| Compound | System | Functional | Remark | Result |
|---|---|---|---|---|
| otherwise H-saturated Si(110) surface | band of the Si-H stretch of SiH bonded to three Si (2 modes per cell) at the reacting site after the step SiH3Cl(g) → SiH3* + Cl* (at two bonded surface atoms (bare Si and bare Si)), in-plane cell area of 1.3 nm² | r²SCAN+rVV10 | not checked against measurements; this method's intensities are noisy on Si and Ge, and weak ones by twofold or more; the product may have lower forms | IR band intensity per simulation cell (electric field along the surface normal) 12 km/mol |
| otherwise H-saturated Ge(110) surface | band of the bend of GeH bonded to three Ge (the higher in wavenumber of 2 such; one mode per cell) at the reacting site after the step GeH3* → GeH* + H2(g) (at two bonded surface atoms (Ge-GeH3 and Ge-H)), in-plane cell area of 1.4 nm² | r²SCAN+rVV10 | not checked against measurements; this method's intensities are noisy on Si and Ge, and weak ones by twofold or more; the product may have lower forms | IR band intensity per simulation cell (electric field along the surface normal) 0.0 km/mol |
| β-Si3N4(0001) with 6.0 NH2 and 6.0 NH per nm² | band of the symmetric N-H stretch of weakly hydrogen-bonded NH2 bonded to Si (3 modes per cell) at the reacting site before the step N-H* + Hf(OMe)4 → N-Hf(OMe)3* + MeOH, 1.5 nm² cell | rev-vdW-DF2 | not checked against measurements | IR band intensity per simulation cell (electric field along the surface normal) 0.2 km/mol |
| OH-terminated α-cristobalite SiO2(101) with 4.9 single Si-OH groups per nm² | band of the antisymmetric N-C stretch of CH3 bonded to N (mixed with the rock of CH3 bonded to N; the higher in wavenumber of 2 such; one mode per cell) at the reacting site after the step O-H* + HfCp(NMe2)3 → O-Hf(C5H5)(NMe2)2* + HNMe2, in-plane cell area of 1.6 nm² | DFT-PBEsol | not checked against measurements; the product may have lower forms; rough, from few k-points | IR intensity per cell summed over both in-plane directions 13 km/mol |
| hydroxylated m-HfO2(001) (7.6 μ-OH per nm²) | band of the rock of CH3 bonded to Si (mixed with the antisymmetric Si-C stretch of CH3 bonded to Si; the 2nd highest in wavenumber of 3 such; 2 modes per cell) at the reacting site after the step O-H* + SiMe3(NMe2) → O-SiMe3* + HNMe2, in-plane cell area of 1.1 nm² | r²SCAN+rVV10 | not checked against measurements; the product may have lower forms | IR band intensity per simulation cell (electric field along the surface normal) 5.9 km/mol |
| bare AlN(10-10) | band of the antisymmetric Al-N stretch of N bonded to two Al and Mo (mixed with the skeletal bend at Mo bonded to Cl, N and two O; one mode per cell) at the reacting site after the step MoO2Cl2 → MoO2Cl* + Cl*, 0.9 nm² cell | DFT-PBEsol | not checked against measurements; the product may have lower forms; rough, from few k-points | IR intensity per cell summed over both in-plane directions 490 km/mol |
| amorphous Al2O3 with 7.2 OH/nm² | band of the Al-O stretch of OH bonded to Al (mixed with the bend of OH bonded to Al; motion of the slab's own bonds; the 2nd highest in wavenumber of 3 such; one mode per cell), in-plane cell area of 1.1 nm² | DFT-PBEsol | not checked against measurements; one small patch, and a learned potential made the glass; rough, from few k-points | IR intensity per cell summed over both in-plane directions 94 km/mol |